First-principles data

With r2SCAN, we obtain for PaCo₃ (space group Pm-3m, cubic) an elastic shear modulus of 72 GPa and a Young's modulus of 192 GPa.

Calculations on Pu₂PCl₂ (space group R-3m, rhombohedral) with r2SCAN+rVV10 yield an elastic shear modulus of 17 GPa and a Young's modulus of 43 GPa.

With r2SCAN, we obtain for LiYAg2Sb2 (space group P-3m1) an elastic shear modulus of 24 GPa and a Young's modulus of 64 GPa.

With r2SCAN, we obtain for Zr₂CdC (space group P6₃/mmc, hexagonal) an elastic shear modulus of 48 GPa and a Young's modulus of 127 GPa.

With r2SCAN, we obtain for Ag₃Ni₃TeO₈ (space group C2/m, monoclinic) an elastic shear modulus of 28 GPa and a Young's modulus of 78 GPa.

With r2SCAN, we obtain for full-Heusler Co₂FeAl an elastic shear modulus of 121 GPa and a Young's modulus of 303 GPa.

Calculations on PrY31Ag32 (space group Im-3m) with r2SCAN yield an elastic shear modulus of 31 GPa and a Young's modulus of 82 GPa.

Calculations on Ca2Ir2Zn (space group Immm) with r2SCAN yield an elastic shear modulus of 41 GPa and a Young's modulus of 108 GPa.

With r2SCAN, we obtain for LiMg₃Zn (space group Cmcm, orthorhombic) an elastic shear modulus of 33 GPa and a Young's modulus of 80 GPa.

Calculations on Mg2CdZn2Te5 (space group C2) with r2SCAN+rVV10 yield an elastic shear modulus of 17 GPa and a Young's modulus of 45 GPa.

Calculations on BaB₄S₇ (space group Pmn2₁, orthorhombic) with r2SCAN+rVV10 yield an elastic shear modulus of 57 GPa and a Young's modulus of 135 GPa.

With r2SCAN+rVV10, we obtain for V5Mo4Al (space group P4/mmm) an elastic shear modulus of 77 GPa and a Young's modulus of 205 GPa.

With r2SCAN, we obtain for V₅Si₄ (space group Pnma, orthorhombic) an elastic shear modulus of 96 GPa and a Young's modulus of 240 GPa.

With r2SCAN, we obtain for V₄AlGeC₂ (space group P-6m2, hexagonal) an elastic shear modulus of 129 GPa and a Young's modulus of 317 GPa.

With r2SCAN+rVV10, we obtain for InSiSb (space group P-3m1, trigonal) an elastic shear modulus of 27 GPa and a Young's modulus of 69 GPa.

With r2SCAN, we obtain for VRu4Si3 (space group Im-3m) an elastic shear modulus of 141 GPa and a Young's modulus of 364 GPa.

With r2SCAN+U+rVV10, we obtain for BaGd₂NiO₅ (space group Immm, orthorhombic) an elastic shear modulus of 73 GPa and a Young's modulus of 187 GPa.

With r2SCAN, we obtain for Li₇Mo₁₂S₁₆ (space group P1, triclinic) an elastic shear modulus of 32 GPa and a Young's modulus of 82 GPa.

With PBEsol, we obtain for NiGaAl (space group F-43m, cubic) an elastic shear modulus of 48 GPa and a Young's modulus of 128 GPa.

With r2SCAN, we obtain for CaAu₃Sn₂ (space group Pnma, orthorhombic) an elastic shear modulus of 21 GPa and a Young's modulus of 58 GPa.

With r2SCAN+U, we obtain for CdMn15O4F24 (space group Cm) an elastic shear modulus of 39 GPa and a Young's modulus of 106 GPa.

With r2SCAN, we obtain for BaErAgS₃ (space group C2/m, monoclinic) an elastic shear modulus of 31 GPa and a Young's modulus of 79 GPa.

With r2SCAN+rVV10, we obtain for Ca2Al2O5 (space group Ima2) an elastic shear modulus of 86 GPa and a Young's modulus of 219 GPa.

Calculations on Mn₅B₆ (space group Cmmm, orthorhombic) with PBEsol yield an elastic shear modulus of 184 GPa and a Young's modulus of 453 GPa.